Computed values

| Compound | System | Method | Remark | Thermodynamic threshold energy at 0 K [eV] |
|---|---|---|---|---|
| gas-phase dissociative ionization e⁻ + GeH3(vinyl) → GeH3⁺ + C2H3 + 2 e⁻ | - | PBE0-D3(BJ)//ωB97X-D3(BJ) | not checked against measurements | 11.55 |
| the gas-phase ion-pair formation e⁻ + CoCl2(tmeda) → CoCl(tmeda)⁺ + Cl⁻ + e⁻ | tmeda: tetramethylethylenediamine | B2GP-PLYP-D3(BJ)//ωB97X-D3(BJ) | not checked against measurements | 6.18 |
| dissociative electron ionisation of an isolated SbH2(SiH3) molecule giving neutral SbH(SiH3), H⁺ and 2 outgoing electrons | - | PBE0-D3(BJ)//ωB97X-D3(BJ) | not checked against measurements | 16.33 |
| gas-phase ion-pair formation e⁻ + Ti(vinyl)Cl3 → Ti(vinyl)Cl2⁺ + Cl⁻ + e⁻ | - | B2GP-PLYP-D3(BJ)//ωB97X-D3(BJ) | not checked against measurements | 8.36 |